Calculated properties

orthorhombic F7 La1 Pb1 Sr1 (Imm2) by r²SCAN => formation energy -3.8 eV per atom
tetragonal In2 Mg2 Pd1 (P4/mmm) by r²SCAN => formation energy -0.4 eV per atom